When a sheet of trigonal SnPbSe3 (P3m1) (layer count 2) is calculated with LDA (remark: doubtful), the work function Φ is 5.7 eV.
When the (001) surface of ε-FeSi (P213) (11.1 Å film) is calculated with PBEsol, the largest local spin magnetic moment μ_spin is 1.551 μ_B.
When the (010) surface of MoPt2-type Pt2V (Immm) (7.6 Å thick film) is calculated with PBE (remark: doubtful: it includes the strain energy of another functional's geometry), the surface energy per unit area is 2.8 J/m^2.
We ran PBEsol on the (110) surface of cubic CoGe (Pm-3m) (6.1 Å thick film) and found that its mean density of states in a window of roughly ±0.2 eV centred on EF is 0.753 states/eV per atom, its DOS spin polarization near EF is -6.14 % and its largest local spin magnetic moment μ_spin is 0.322 μ_B.